With PBEsol, we obtain for tetragonal Ge2SiSnTe8 [#81] a lowest ω_opt(Γ) (< 0 if imaginary) of 11.32 cm⁻¹.